First-principles data

r2SCAN with HSE06 band edges gives Mg on In's site in AgInS2 in R-3m (in the growth that favours it most) (remark: further charges may be stable) a formation energy with Fermi level at valence band top (charge +1) of 1.33 eV and a formation energy with Fermi level at valence band top (charge -1) of 0.93 eV.

r²SCAN predicts that Ag2Mn3V3O12(010) in No. 15 (Ag3O2 (out of Ag4O4) termination above 2 O) has a work function of 4.13 eV.

HSE06 predicts that Se vacancy in PdSe2 in P21/c has a transition level above valence band (0/-1) of 0.74 eV and a transition level below conduction band (0/-1) of 0.30 eV.

r²SCAN predicts that cesium hydrogen sulfate(010) in No. 14 (H termination above half a plane of O, O and CsS, from the bulk band edges) has an electron affinity of 0.23 eV.

r2SCAN+rVV10 with HSE06 band edges gives As on Ge's site in delta-GeS2 in I41/acd a zero phonon line (hole capture at charge 0) of 1.71 eV, a relaxation energy (hole capture at charge 0) of 0.65 eV, a mean phonon energy (hole capture at charge 0) of 30 meV, a lower bound on the Huang Rhys factor (hole capture at charge 0) of 21.7, a classical barrier to nonradiative capture (hole capture at charge 0) of 0.43 eV and an emission peak if radiative (hole capture at charge 0) of 1.06 eV.

r²SCAN gives Zr2InN(10-14) in No. 166 (Zr termination above InN) a work function of 3.53 eV.

r²SCAN gives a V(Zn)^0 center in Sr2CdZnO2Se2 in No. 156 (Zn-rich) a unrelaxed formation energy of 4.55 eV.

HSE06 predicts that a random solid solution of CaAl1.5Ga2.5O7 in No. 15 has a calculated band gap with spin-orbit coupling of 4.91 eV and a calculated gap bowing of 0.32 eV.